Simulation summary

| crystal | system | functional | remark | mean Mg–X distance (X = bonded atom) [Å] | shortest Mg–ligand distance [Å] | effective number of neighbours coordinating magnesium | maximum deviation of magnesium from its ideal crystallographic position [Å] | mean Be–X distance (X = bonded atom) [Å] | shortest Be–ligand distance [Å] |
|---|---|---|---|---|---|---|---|---|---|
| a (111) superlattice of rock-salt MgO and BeO | 1 and 1 cation planes in turn, stress-free, space group R3 | r2SCAN+rVV10 | not checked against measurements; the rock-salt cell is probably only metastable; the structure is a saddle, not a minimum | 2.038 | 1.966 | 5.9 | 0.12 | 1.703 | 1.592 |